First-principles data

Formula, Case, Functional, Remark, Result
isolated neutral Li–S diatomic system, "lowest-energy state found, zero impact parameter, as a function of c.m. collision energy", scalar-relativistic LDA, not checked against measurements, distance of closest approach (at 1000 eV) 0.2213 Å; distance of closest approach (at 3000 eV) 0.1157 Å
an isolated pair of neutral Si and Tl atoms, "lowest electronic state found, head-on collision, by centre-of-mass energy", scalar-relativistic CCSD(T), not checked against measurements, distance of closest approach (at 300 eV) 0.833 Å; distance of closest approach (at 1000 eV) 0.587 Å
isolated neutral Ni–Pb diatomic system, "lowest-energy state found, zero impact parameter, as a function of c.m. collision energy", scalar-relativistic r²SCAN, not checked against measurements, distance of closest approach (at 1000 eV) 0.667 Å; distance of closest approach (at 3000 eV) 0.4907 Å
isolated neutral H–V diatomic system, "lowest-energy state found, zero impact parameter, as a function of c.m. collision energy", scalar-relativistic Hartree-Fock, not checked against measurements, distance of closest approach (at 1 eV) 1.219 Å; distance of closest approach (at 3 eV) 1.109 Å; distance of closest approach (at 10 eV) 0.892 Å; distance of closest approach (at 30 eV) 0.652 Å; distance of closest approach (at 100 eV) 0.4383 Å; distance of closest approach (at 300 eV) 0.2813 Å
isolated neutral Mo–Lu diatomic system, "lowest-energy state found, zero impact parameter, as a function of c.m. collision energy", scalar-relativistic LDA, not checked against measurements, distance of closest approach (at 1000 eV) 0.698 Å; distance of closest approach (at 3000 eV) 0.517 Å
isolated neutral Na–Br diatomic system, "lowest-energy state found, zero impact parameter, as a function of c.m. collision energy", scalar-relativistic r²SCAN, not checked against measurements, distance of closest approach (at 1000 eV) 0.460 Å; distance of closest approach (at 3000 eV) 0.3025 Å
isolated neutral Zn–Lu diatomic system, "lowest-energy state found, zero impact parameter, as a function of c.m. collision energy", scalar-relativistic MP2, not checked against measurements, distance of closest approach (at 1 eV) 2.263 Å; distance of closest approach (at 10 eV) 1.657 Å; distance of closest approach (at 30 eV) 1.368 Å; distance of closest approach (at 100 eV) 1.092 Å
isolated neutral Al–Mo diatomic system, "lowest-energy state found, zero impact parameter, as a function of c.m. collision energy", scalar-relativistic MP2, not checked against measurements, distance of closest approach (at 1000 eV) 0.511 Å; distance of closest approach (at 3000 eV) 0.3394 Å
isolated neutral P–Cs diatomic system, "lowest-energy state found, zero impact parameter, as a function of c.m. collision energy", scalar-relativistic MP2, not checked against measurements, distance of closest approach (at 1000 eV) 0.578 Å
an isolated pair of neutral Ag and Cd atoms, "lowest electronic state found, head-on collision, by centre-of-mass energy", scalar-relativistic CCSD(T), not checked against measurements, distance of closest approach (at 1 eV) 2.158 Å; distance of closest approach (at 3 eV) 1.988 Å; distance of closest approach (at 10 eV) 1.749 Å; distance of closest approach (at 30 eV) 1.507 Å; distance of closest approach (at 300 eV) 0.963 Å
isolated neutral Ne–Mn diatomic system, "lowest-energy state found, zero impact parameter, as a function of c.m. collision energy", scalar-relativistic ωB97M-V, not checked against measurements, distance of closest approach (at 1000 eV) 0.4032 Å; distance of closest approach (at 3000 eV) 0.2541 Å
isolated neutral N–Cs diatomic system, "lowest-energy state found, zero impact parameter, as a function of c.m. collision energy", scalar-relativistic r²SCAN, not checked against measurements, distance of closest approach (at 1 eV) 1.749 Å; distance of closest approach (at 3 eV) 1.572 Å; distance of closest approach (at 10 eV) 1.370 Å; distance of closest approach (at 30 eV) 1.165 Å; distance of closest approach (at 100 eV) 0.923 Å; distance of closest approach (at 300 eV) 0.682 Å